Calculated properties

Q: What does DFT-HSE06 give for MnV₂S₆ (C2/m, No. 12)?
A: The computed E_g (direct) is 0.15 eV.

Q: What does DFT-HSE06 give for YAuTe₂ (Ima2, No. 46)?
A: The computed E_g (direct) is 0.90 eV, the computed E_g (with SOC) is 0.32 eV and the computed minimum direct band gap with spin-orbit coupling is 0.74 eV.

Task: estimate the DFT-HSE06 result for FrGdZnSe₃ (Cmcm, No. 63).
Answer: computed E_g (direct) 3.00 eV and computed E_g (with SOC) 2.89 eV

Q: What does DFT-r2SCAN give for LiVTeO₆ (P3̄1c, No. 163)?
A: The computed E_g (direct) is 1.91 eV and the computed E_g (with SOC) is 1.77 eV.

Task: estimate the DFT-HSE06 result for Sr₂LaRhO₆ (P2₁/c, No. 14).
Answer: computed E_g (direct) 1.30 eV

Q: What does DFT-HSE06 give for AgPO2F2 (C2/c)?
A: The computed E_g (direct) is 3.60 eV and the computed E_g (with SOC) is 3.54 eV.

Task: estimate the DFT-HSE06 result for Bi₃SeCl₇ (P3m1, No. 156).
Answer: computed E_g (direct) 3.51 eV, computed E_g (with SOC) 2.42 eV and computed minimum direct band gap with spin-orbit coupling 2.73 eV

Q: What does DFT-HSE06 give for Na3PdRh3S8 (R-3m)?
A: The computed E_g (direct) is 1.48 eV and the computed E_g (with SOC) is 1.45 eV.

Q: What does GW (G0W0@r²SCAN) give for brannerite-type MgV2O6 (C2/m)?
A: The computed E_g (direct) is 5.14 eV, the Z(VBM) is 0.73 and the Z factor at the conduction band edge is 0.74.

Task: estimate the DFT-HSE06 result for CaCr₂S₄ (Imma, No. 74).
Answer: computed E_g (direct) 2.02 eV

Task: estimate the DFT-r2SCAN result for CoAsP (P2₁/c, No. 14).
Answer: computed E_g (direct) 0.67 eV

Task: estimate the DFT-HSE06 result for RaFe₂Se₃ (Pm, No. 6).
Answer: computed E_g (direct) 2.07 eV and computed E_g (with SOC) 1.99 eV

Q: What does DFT-HSE06 give for Ba₅Mg₂Sb₅F (Cmcm, No. 63)?
A: The computed E_g (direct) is 0.37 eV, the computed E_g (with SOC) is 0.29 eV and the computed minimum direct band gap with spin-orbit coupling is 0.29 eV.

Task: estimate the GW (G0W0@r²SCAN) result for cristobalite-type boron arsenate.
Answer: computed E_g (direct) 8.75 eV, Z(VBM) 0.80, Z factor at the conduction band edge 0.84, computed E_g (with SOC) 8.30 eV and computed minimum direct band gap with spin-orbit coupling 8.75 eV

Q: What does r²SCAN+rVV10 give for NaAg₂SbCl₆ (R3, No. 146)?
A: The computed E_g (direct) is 3.32 eV and the computed E_g (with SOC) is 3.06 eV.

Task: estimate the GW (G0W0@r²SCAN) result for Au2S (Pn-3m).
Answer: computed E_g (direct) 3.32 eV, Z(VBM) 0.77, Z factor at the conduction band edge 0.82, computed E_g (with SOC) 2.88 eV and computed minimum direct band gap with spin-orbit coupling 2.88 eV